{"compound": "MgTiRhGa", "space_group": "F-43m", "method": "PBEsol", "bulk modulus [GPa]": 143}
{"compound": "Sr₂CaTe₃", "space_group": "P3̄m1, no. 164", "method": "PBEsol", "bulk modulus [GPa]": 37}
{"compound": "ordered Al₀.₈Ga₀.₂As", "space_group": "Imm2, no. 44", "method": "PBEsol", "bulk modulus [GPa]": 72}
{"compound": "ordered Ba₀.₅Ca₀.₅Si₂", "space_group": "C222₁, no. 20", "method": "HSE06", "bulk modulus [GPa]": 63}
{"compound": "BaNi₂Si₂", "space_group": "C2/m, no. 12", "method": "MACE-MPA-0 (machine-learned potential)", "bulk modulus [GPa]": 72}
{"compound": "La₄CuAu₂Ge", "space_group": "Pmm2, no. 25", "method": "r²SCAN", "bulk modulus [GPa]": 61}
{"compound": "MgLaZn", "space_group": "P6̄2m, no. 189", "method": "PET-OMat-S (machine-learned potential)", "bulk modulus [GPa]": 41}
{"compound": "Ca₄N₂HBr", "space_group": "R3̄m, no. 166", "method": "PBEsol", "bulk modulus [GPa]": 58}
{"compound": "RuCo8", "space_group": "I4/mmm", "method": "PBEsol", "bulk modulus [GPa]": 220}
{"compound": "YCuSe₂", "space_group": "C2/m, no. 12", "method": "PBEsol", "bulk modulus [GPa]": 57}
{"compound": "CuRh₃Al₄", "space_group": "Pmmm, no. 47", "method": "PBEsol", "bulk modulus [GPa]": 189}
{"compound": "Nb₃CuAu₂Zn₆", "space_group": "Cmmm, no. 65", "method": "MACE-MPA-0 (machine-learned potential)", "bulk modulus [GPa]": 135}
{"compound": "Cs2YScS4", "space_group": "P-3m1", "method": "PBEsol", "bulk modulus [GPa]": 48}
{"compound": "Ta₆CN₅", "space_group": "P3̄1m, no. 162", "method": "PBEsol", "bulk modulus [GPa]": 360}
{"compound": "CsGaTe2", "space_group": "P42/m", "method": "PBEsol", "bulk modulus [GPa]": 7}
{"compound": "cubic cesium cadmium chloride", "space_group": "Pm3̄m, no. 221", "method": "r²SCAN", "bulk modulus [GPa]": 36}